Simulation summary

Calculations on PdAgC4N4 (space group Cmcm) with rVV10 yield a formation energy of 0.48 eV per atom.

Calculations on YScAlN3 (space group P3m1) (-1% uniaxial strain along [0001]) with GGA-PBEsol yield a length of lattice vector a of 3.187 Å, a unit-cell edge length c of 7.627 Å, a crystallographic density D_x of 5.022 g/cm^3, a ⟨d_NN⟩ of 2.206 Å, a shortest center-to-vertex distance in the N coordination polyhedron of 2.139 Å and a distance from N to its farthest first-shell neighbor of 2.335 Å.

With GGA-PBEsol, we obtain for TiPt2Ni (space group I4/mmm) a cell volume per atom of 13.8 Å³/atom.

Calculations on Zr3Sc3Ru2Pd4 (space group I4/mmm) with rVV10 yield a computed bandgap energy of 0.00 eV.

Calculations on Y2Ge (space group R-3m) with PET-OMat-S (machine-learned potential) (remark: doubtful: it relaxed to a cell whose proportions differ from the given one's by over 8%) yield a wavenumber of the lowest-lying optical phonon at the Brillouin zone centre (negative if imaginary) of 134.6 cm-1.

With MACE-MPA-0 (machine-learned potential), we obtain for Li3VS3Se (space group R3m) a polycrystalline shear modulus in the Voigt-Reuss-Hill approximation of 7.60 GPa, a VRH Young's modulus of 18.94 GPa, a second-order elastic constant C11 of 23.37 GPa, a second-order elastic constant C12 of 6.92 GPa, a second-order elastic constant C13 of 8.56 GPa and a second-order elastic constant C33 of 17.77 GPa.

Calculations on LuSc2S4 (space group C2/m) with optB88-vdW yield a D(E) averaged from about 0.4 eV below to about 0.4 eV above E_F of 0.330 states/eV per atom.

Calculations on Rb6Au4BrCl (space group I4/mmm) with PBEsol+D3 yield a formation energy of -0.72 eV per atom.

Calculations on InC3O6H3 (space group R3m) with GGA-PBEsol yield a polycrystalline shear modulus in the Voigt-Reuss-Hill approximation of 23.20 GPa, a VRH Young's modulus of 63.98 GPa, a second-order elastic constant C11 of 142.0 GPa, a second-order elastic constant C12 of 92.57 GPa and a second-order elastic constant C13 of 60.30 GPa.

With r2SCAN+D3(BJ)-ATM, we obtain for SrCu2SiS4 (space group I-42m) a cell volume per atom of 19.4 Å³/atom.

Calculations on Rb2NbSeCl5 (space group I4mm) (at 6 GPa) with HSE yield a computed smallest direct gap of 2.238 eV.

Calculations on ZnAl2SnO6 (space group P-3m1) (+2.4% biaxial strain in the (0001) plane, other dimensions held) with r2SCAN+D3(BJ) yield a ΔE vs. the undeformed cell of 16.16 meV/atom and a direction-averaged in-plane stress σ_ip (positive for tension) of 9.568 GPa.